{"formula": "Ti3NiSi4", "sg": "#6", "case": "germanium on the silicon site (Ge_Si) (10-fold site), 6.25% Ge", "xc": "rev-vdW-DF2", "density of states within about 0.4 eV of the Fermi level [states/eV per atom]": 0.518}
{"formula": "NbMoS2Se2", "sg": "#187", "case": "vanadium on the molybdenum site, 1 in 4", "xc": "rev-vdW-DF2", "density of states within about 0.4 eV of the Fermi level [states/eV per atom]": 0.611}
{"formula": "TaWSSe3", "sg": "Pm", "case": "As substituting for Se (site 5 of 6), 16.7% As", "xc": "PBEsol", "density of states within about 0.4 eV of the Fermi level [states/eV per atom]": 0.387}
{"formula": "NiAs-type palladium antimonide", "case": "neutral antimony-on-palladium antisite (Sb_Pd), 32-atom cell", "xc": "PBEsol", "density of states within about 0.4 eV of the Fermi level [states/eV per atom]": 0.449}
{"formula": "body-centered cubic molybdenum", "xc": "PBEsol", "density of states within about 0.4 eV of the Fermi level [states/eV per atom]": 0.682}
{"formula": "ZrCuSi2", "sg": "P4/nmm", "case": "Ta substituting for Zr, 12.5% Ta", "xc": "PBEsol", "density of states within about 0.4 eV of the Fermi level [states/eV per atom]": 0.307}
{"formula": "Hf3Zr2C2N3", "sg": "#8", "case": "neutral hafnium monovacancy (V_Hf) (site 1 of 3), 30-atom cell", "xc": "PBE", "density of states within about 0.4 eV of the Fermi level [states/eV per atom]": 0.205}
{"formula": "MnP-type palladium monosilicide", "case": "antimony on the silicon site (Sb_Si), 1 in 16", "xc": "r2SCAN", "density of states within about 0.4 eV of the Fermi level [states/eV per atom]": 0.285}
{"formula": "TiMoC", "sg": "#156", "case": "boron on the carbon site (B_C), 1 in 9", "xc": "vdW-DF", "density of states within about 0.4 eV of the Fermi level [states/eV per atom]": 0.650}
{"formula": "Ca2HfRuO6", "sg": "#87", "xc": "PBE+rVV10L", "density of states within about 0.4 eV of the Fermi level [states/eV per atom]": 0.291, "spin polarisation near the Fermi level [%]": -77.78, "largest spin moment on one atom [μB]": 1.404}
{"formula": "Ta3TiC4", "sg": "Cmmm", "case": "neutral Ti-on-Ta antisite (site 2 of 2), 32-atom cell", "xc": "PBEsol", "density of states within about 0.4 eV of the Fermi level [states/eV per atom]": 0.309}
{"formula": "InBNSb", "sg": "P3m1", "case": "Si substituting for N, under -1.2% of biaxial strain in the (0001) plane (on the ordered crystal's own axes), 25% Si", "xc": "AM05", "density of states within about 0.4 eV of the Fermi level [states/eV per atom]": 0.177}
{"formula": "As4P", "sg": "Cm", "xc": "r2SCAN", "density of states within about 0.4 eV of the Fermi level [states/eV per atom]": 0.117}
{"formula": "TaW2MoS8", "sg": "#25", "case": "vanadium on the molybdenum site, 1 in 4", "xc": "PBE+D3(BJ)", "remark": "doubtful", "density of states within about 0.4 eV of the Fermi level [states/eV per atom]": 0.282}
{"formula": "TaVC", "sg": "#156", "case": "neutral native vanadium interstitial, 27-atom cell", "xc": "PBE", "density of states within about 0.4 eV of the Fermi level [states/eV per atom]": 0.478}
{"formula": "BaPt5", "sg": "P6/mmm", "xc": "PBEsol", "remark": "doubtful: the average over energy may be far from the value at the Fermi level itself, and can even change the other way", "density of states within about 0.4 eV of the Fermi level [states/eV per atom]": 0.700}